With vdW-DF-C09, we obtain for a (001)-oriented surface of pyrite-type palladium diantimonide (9.7 Å film) a theoretical band gap of 0.0 eV. As measured, bulk PdSb2 (Pa-3) has a band gap of 0 eV (a metal, no gap).